DFT results

C11b molybdenum disilicide, temperature: 300 / r²SCAN / four-phonon scattering rate of heat-carrying phonons normalized to their total rate at 300 K (Boltzmann equation, r2SCAN functional): 7.0 % / κ-weighted median phonon MFP (r2SCAN, BTE, 300 K): 44.5 nm